Simulation summary

Compound; Case; Functional; Remark; Bader charge of the attacked C [e]; Bader charge of the double bond's other C [e]; Bader charge of the molecule's Br [e]; Bader charge of the transferred H [e]
amorphous carbon hydrogenated to 36 at.% H (model composition C₉₆H₅₄); reaction C=C + HBr → C(Br)-CH of one molecule with one C=C bond, at one 1.34 Å bond picked as typical, with the attacked C bonded to 1 H and 2 C, and the double bond's other C to 3 C at angles of 113° and 127° to the bond, at the transition state; r2SCAN+rVV10; "the glass is a bond-switching model; the highest of 2 saddles"; -0.07; -0.02; -0.59; 0.20